First-principles data

| Compound | Space group | Case | Method | Remark | Work function [eV] |
|---|---|---|---|---|---|
| CaIn3Bi2 | C2/c | (110) surface, 11.2 Å film | r2SCAN | - | 4.2 |
| Ca-Pd-Bi compound CaPdBi | - | (110)-oriented film, thickness ~7 Å, Sr replacing the outermost Ca atoms | LDA | - | 3.5 |
| hexagonal Mg-Pt-Ga compound Mg6PtGa2(10-10) | #189 | 20.1-Å-thick slab | HSE06 | - | 3.9 |
| tetragonal tetraberyllium boride(100) | #129 | 5.0-Å-thick slab | rev-vdW-DF2 | - | 4.9 |
| hexagonal Mg-Zn-In compound MgZnIn(11-20) | #187 | 9.3-Å-thick slab | r2SCAN | - | 4.2 |
| rhombohedral vanadium tantalum niobium carbide (VTa2NbC4) | #166 | (11-20)-oriented surface, 7.7-Å-thick slab | HSE06 | - | 3.9 |
| V7Ru | I4/mmm | (100) surface, 4.2 Å film | HSE12 | - | 4.7 |
| Ir-Pt compound IrPt2 | - | (10-10)-oriented film, around 12 Å thick, {211} surface in the parent cubic setting, substitutional Ni on the outermost Pt sites | r2SCAN | doubtful | 5.1 |
| tetragonal titanium nickel silicide (TiNiSi2) | #129 | (100)-oriented surface, 10.7-Å-thick slab | vdW-DF | - | 4.3 |
| Sr2RhZn | R3m | (11-20) surface, 6.5 Å film | r2SCAN | - | 3.0 |
| Ca3Ag2Zn | Cmmm | (100) surface, 12.8 Å film | PBEsol | - | 2.9 |
| tetragonal cadmium diarsenide(100) | #92 | 8.4-Å-thick slab | PBEsol | - | 4.5 |
| monoclinic hafnium zirconium niobium sulfide (HfZr2NbS8) | #12 | 2D form, N = 2 layers | r2SCAN | - | 5.5 |
| tetragonal Ni-Al compound NiAl4(110) | #139 | 5.9-Å-thick slab | LDA | - | 4.5 |
| trigonal U-Re-Os-Al compound U4ReOsAl6(10-10) | #164 | 13.6-Å-thick slab | r2SCAN | doubtful | 3.7 |
| monoclinic gold silver bismuth selenide (AuAgBiSe3) | #11 | (010)-oriented surface, 6.1-Å-thick slab | PBEsol | - | 4.8 |